First-principles data

Compound  Symmetry  Theory  net magnetization [μB per atom]
GeWO₄  Cc  r²SCAN+D4  0.00
MgZn₂O₃  Cmc2₁  HSE06 hybrid DFT  0.00
HfO(SO₄)  Cmcm  r²SCAN+D4  0.00
LiScRh2  Fm-3m  r2SCAN meta-GGA  0.00
YIrBi  F4̄3m  r²SCAN+rVV10  0.00
Mg₉Se₈I₂  R3̄m  r²SCAN+rVV10  0.00
L21 Pd₂TiAl  -  r²SCAN+rVV10  0.00
CaMgC  P4/nmm  r²SCAN+rVV10  0.00
LuInAl₂  P4/mmm  r2SCAN meta-GGA  0.00
AuAlGeSe₄  C2  r2SCAN meta-GGA  0.00
Zr2MoRu  Fm-3m  DFT-LDA  0.00
Sr₃Si₃H₂  Cmcm  GGA-PBEsol  0.00